{"compound": "ordered Ge₀.₁₂₅Si₀.₈₇₅", "space_group": "P4̄3m, No. 215", "method": "PBE", "lowest optical phonon at the zone centre (negative if imaginary) [cm⁻¹]": 120.5}
{"compound": "CaCdBr₄", "space_group": "P2/m, No. 10", "system": "-1.5% [001] uniaxial strain", "method": "PBE+D3(BJ)", "lowest optical phonon at the zone centre (negative if imaginary) [cm⁻¹]": 48.88, "mean electronic relative permittivity": 3.705}
{"compound": "MoNbS₄", "space_group": "P6̄m2, No. 187", "system": "(0001)-plane biaxial strain: +2.4%", "method": "PBE+D3(BJ)", "lowest optical phonon at the zone centre (negative if imaginary) [cm⁻¹]": 27.06}
{"compound": "InBCO", "system": "free-standing 2D crystal", "method": "PBEsol", "lowest optical phonon at the zone centre (negative if imaginary) [cm⁻¹]": 76.71}